Calculated properties

Within PBE0-D3(BJ)//ωB97X-D3(BJ), the reaction IrI(CO)₂(g) → IrI(CO)(g) + CO(g) (remark: not checked against measurements; includes a large, rough spin-orbit shift; a ground state's spin is unsure) is found to have a bond dissociation energy at 0 K of 2.65 eV.

Within DD-PBE0, Si self-diffusion along the Σ5 (210)[001] symmetric tilt grain boundary in diamond-cubic Si (charge 0) (remark: not checked against measurements) is found to have a formation energy of the Si vacancy of 2.02 eV and a formation energy of the Si self-interstitial of 2.57 eV.